BaBr4Rb2 (I-42d, #122)
functional: GGA-PBE
calculated least direct gap: 4.22 eV

Cs2Hg3Te4 (Pbcn, #60)
functional: HSE
calculated least direct gap: 1.87 eV

Cu3PdNbS4 (P-43m)
functional: GGA-PBE
calculated least direct gap: 1.41 eV

AgBa2H6Na (Fm-3m, #225)
functional: HSE
calculated least direct gap: 1.84 eV

BiBr3O3Ra3 (Pnma, #62)
functional: HSE
calculated least direct gap: 5.03 eV

AuCuI4 (P2/c, #13)
functional: HSE
calculated least direct gap: 0.78 eV
density: 5.54 g/cm³
energy above competing phases: 17 meV/atom

KLaO3Pd (C2/m, #12)
functional: HSE
calculated least direct gap: 2.56 eV

KAuO2 (Cmce)
functional: r2SCANh
calculated least direct gap: 3.07 eV
density: 6.81 g/cm³
experiment: KAuO2 (Pmmm): density = 7.06 g/cm³ (X-ray powder diffraction)